r2SCAN+rVV10 run on Fm-3m CsH(100) on Pnma CuSbS2(001) finished: W_sep = 0.60 J m⁻², shortest distance across the interface = 1.58 Å, dipole-induced potential shift at the interface = -1.74 eV
r2SCAN with HSE06 band edges run on NiSi2 on ZnSe(110) (remark: this method failed a lab check: a barrier's change between two contacts on one III–V crystal; this method failed a lab check: a barrier's change between two nitrides or other such compounds on Si or Ge) finished: n-type Schottky barrier = 1.04 eV, p-type Schottky barrier = 1.25 eV
r2SCAN+rVV10 with HSE06 band edges run on tetragonal GeO₂ (101)/monoclinic ZnSiO₃ (100) finished: valence band lineup (GeO₂ measured from ZnSiO₃) = 0.38 eV, conduction band lineup (GeO₂ measured from ZnSiO₃) = -1.42 eV
r2SCAN+rVV10 run on cubic CoGa (110) on rhombohedral perovskite LaCuO₃ (101̄4) finished: W_sep = 2.18 J m⁻², shortest distance across the interface = 1.87 Å, contact potential difference V_CPD = -1.01 eV
DFT-r2SCAN run on a-Al₂O₃ covered by largely disordered AuHf, with 7 O/nm² at the interface (remark: a learned potential made the glass; this method failed its lab check) finished: gate electrode EWF = 3.993 eV
DFT-r2SCAN run on ErAu contact to AlGaN₂ (0001̄) finished: interface energy per unit area = 0.53 J m⁻²
r2SCAN with HSE06 band edges run on RhSi on BP(001) (remark: this method failed a lab check: a barrier's change between two contacts on one III–V crystal; this method failed a lab check: a barrier's change between two nitrides or other such compounds on Si or Ge) finished: n-type Schottky barrier = 1.31 eV, p-type Schottky barrier = 0.63 eV
r2SCAN+rVV10 run on Im-3m Ta(110) on I4/mcm Ta2B(211) finished: W_sep = 5.60 J m⁻², shortest distance across the interface = 2.26 Å, contact potential difference V_CPD = 0.30 eV